alpha-quartz SiO2 (P3221), Ge on Si's site next to S on O's site, charge -1, spin 1/2, about C1 symmetry, nucleus: O with 1 Si at 1.58 Å and 1 Ge at 1.82 Å, 1.82 Å from the atom with the most spin; hybrid DFT (HSE06) (remark: a lower, rearranged state exists); ¹⁷O principal hyperfine coupling constant (smallest in magnitude) -26.3 MHz; ¹⁷O A-tensor eigenvalue of intermediate magnitude -26.5 MHz; oxygen-17 hyperfine interaction tensor eigenvalue farthest from zero -33.4 MHz; core contribution to the ¹⁷O Fermi contact term 0.84 MHz
monoclinic ZrO2, pair made of a Cl substitutional on O and a Mg substitutional on Zr, charge 0, spin 1/2, on the O site with 3 Zr at a mean 2.09 Å, about C1 symmetry, nucleus: O with 3 Zr at 2.06 to 2.17 Å, 2.56 Å from the atom with the most spin; hybrid DFT (HSE06) (remark: this charge is never the stable one); ¹⁷O principal hyperfine coupling constant (smallest in magnitude) -0.49 MHz; ¹⁷O A-tensor eigenvalue of intermediate magnitude -0.88 MHz; oxygen-17 hyperfine interaction tensor eigenvalue farthest from zero -42.1 MHz; core contribution to the ¹⁷O Fermi contact term 11.6 MHz
alpha-Al2O3 (R-3c), Zn on Al's site next to Zn on Al's site, charge -1, spin 1/2, about C1 symmetry, nucleus: O with 2 Al at 1.86 to 1.96 Å and 2 Zn at 1.96 to 2.08 Å, with the most spin; hybrid DFT (HSE06) (remark: HSE06, which gave the structure, may spread the hole too far); ¹⁷O principal hyperfine coupling constant (smallest in magnitude) 45.8 MHz; ¹⁷O A-tensor eigenvalue of intermediate magnitude 46.4 MHz; oxygen-17 hyperfine interaction tensor eigenvalue farthest from zero -191 MHz; core contribution to the ¹⁷O Fermi contact term 66.9 MHz
baddeleyite-type HfO2, pair made of a Mg substitutional on Hf and a Ta substitutional on Hf, charge -2, spin 1/2, about C1 symmetry, nucleus: O with 1 Hf at 1.97 Å, 1 Ta at 1.99 Å and 1 Mg at 2.15 Å, 1.99 Å from the atom with the most spin; hybrid DFT (HSE06); ¹⁷O principal hyperfine coupling constant (smallest in magnitude) -2.37 MHz; ¹⁷O A-tensor eigenvalue of intermediate magnitude 8.56 MHz; oxygen-17 hyperfine interaction tensor eigenvalue farthest from zero 9.43 MHz; core contribution to the ¹⁷O Fermi contact term 0.86 MHz
beta-Ga2O3 (C2/m), Mg on Ga's site next to Zn on Ga's site, charge 0, spin 1, on the Ga site with 4 O at a mean 1.84 Å and the Ga site with 6 O at a mean 2.00 Å, about C1 symmetry, nucleus: O with 2 Ga at 1.90 to 2.06 Å and 1 Zn at 2.01 Å, 3.15 Å from the atom with the most spin; hybrid DFT (HSE06) (remark: the ground state is unsure); ¹⁷O principal hyperfine coupling constant (smallest in magnitude) 23.9 MHz; ¹⁷O A-tensor eigenvalue of intermediate magnitude 24.1 MHz; oxygen-17 hyperfine interaction tensor eigenvalue farthest from zero -147 MHz; core contribution to the ¹⁷O Fermi contact term 49.0 MHz